Relaxed structures from a DFT study of Al on La's site next to interstitial H in La2O3 (P-3m1)

They can include metastable forms, forms that only their symmetry keeps from distorting, and reference structures, such as a clean host or a free molecule. Many lattices were held, and may come from another functional. Learned potentials proposed many of the starting structures, and made any amorphous part.

A supercell with the defect (1 Al, 1 H, 47 La and 72 O atoms, net moment 1 μB), relaxed in HSE06:
121
Lattice="0 13.6321 0 11.8057 -6.816 0 0 -6.816 -12.254" pbc="T T T"
O 9.844 -10.242 -12.227
O 5.912 -3.26 -12.195
O 11.745 -0.065 -12.175
O 0.013 0.003 -12.185
O 1.959 3.404 -12.221
O 3.626 -6.956 -12.118
O 8.191 -6.939 -12.124
La 5.896 -7.914 -10.781
La 1.983 -1.141 -10.756
La 11.79 -11.399 -10.732
La 9.874 -7.953 -10.73
La 3.874 -4.595 -10.74
La 7.917 -4.605 -10.741
La 5.899 -1.076 -10.745
La 9.822 -1.137 -10.749
La 0.022 2.224 -10.708
La 3.897 2.319 -10.732
La 7.902 2.32 -10.739
La 1.934 5.677 -10.727
O 7.854 -9.089 -10.062
O 5.895 -5.653 -10.141
O 0.061 -2.331 -10.088
O 3.956 -2.283 -10.107
O 7.847 -2.303 -10.111
O 11.733 -2.339 -10.071
O 1.993 1.132 -10.063
O 9.811 1.135 -10.081
O 5.897 1.206 -10.138
O 1.93 -5.674 -10.015
O 9.876 -5.661 -10.005
O 3.952 4.546 -10.044
O 11.787 -11.377 -8.267
O 9.871 -7.958 -8.252
O 5.909 -7.898 -8.335
O 3.922 -4.555 -8.321
O 7.875 -4.57 -8.305
O 1.964 -1.147 -8.329
O 5.914 -1.085 -8.337
O 9.83 -1.137 -8.322
O 3.932 2.292 -8.28
O 7.867 2.283 -8.294
O 0.03 2.255 -8.236
O 1.932 5.666 -8.23
La 5.886 -5.657 -7.659
La 0.024 -2.294 -7.654
La 3.941 -2.264 -7.689
La 7.87 -2.29 -7.689
La 5.89 1.164 -7.674
La 3.962 4.589 -7.653
La 7.856 4.575 -7.671
La 9.847 -5.677 -7.606
La 11.765 -2.291 -7.642
La 1.994 1.098 -7.626
La 9.825 1.121 -7.649
La 1.968 7.952 -7.611
O 5.904 -3.344 -6.161
O 3.928 -0.072 -6.222
O 5.934 3.509 -6.172
O 3.977 6.866 -6.15
O 7.881 -6.823 -6.089
O 2.006 -3.395 -6.118
O 9.764 -3.364 -6.145
O 0.054 -0.028 -6.069
O 7.884 0.006 -6.148
O 11.728 0.003 -6.061
O 9.808 3.369 -6.084
O 2.018 3.375 -6.033
La 5.896 -1.138 -4.744
La 7.89 2.31 -4.73
La 9.866 -7.94 -4.609
La 3.928 -4.523 -4.581
La 7.899 -4.504 -4.576
La 1.979 -1.178 -4.613
La 9.816 -1.124 -4.608
La 11.766 2.245 -4.573
La 3.862 2.386 -4.644
La 1.943 5.65 -4.578
La 5.954 5.725 -4.615
La 0.101 2.253 -4.532
O 5.871 1.17 -4.181
O 9.855 -5.66 -3.951
O 11.754 -2.281 -3.965
O 2.076 1.058 -3.954
O 4.002 4.626 -3.98
O 1.966 7.966 -3.958
O 4.018 -2.237 -3.916
O 7.798 -2.227 -3.917
O 9.753 1.175 -3.906
O 7.908 4.503 -3.921
O 11.802 4.519 -3.945
O 5.915 7.998 -3.94
Al 5.95 1.126 -2.386
O 9.864 -1.151 -2.19
O 1.959 -1.147 -2.187
O 1.953 5.747 -2.162
O 5.917 5.697 -2.173
O 9.836 5.673 -2.175
O 7.873 -4.491 -2.137
O 5.925 -0.644 -2.15
O 7.461 2.053 -2.13
O 0.019 2.189 -2.12
O 11.763 2.259 -2.143
O 3.937 9.147 -2.142
O 4.497 2.086 -1.99
La 0.037 4.492 -1.553
La 3.872 4.548 -1.59
La 9.831 -5.677 -1.508
La 7.849 -2.16 -1.504
La 3.977 -2.144 -1.506
La 9.734 1.112 -1.495
La 2.129 1.176 -1.541
La 7.882 4.537 -1.548
La 1.961 7.999 -1.51
La 5.899 7.97 -1.529
La 0.013 11.364 -1.52
H 5.745 2.881 -0.624
O 5.902 -3.175 -0.096
O 9.67 3.322 -0.103
O 2.09 3.347 -0.036
O 3.931 6.813 -0.019
O 7.86 6.779 -0.026
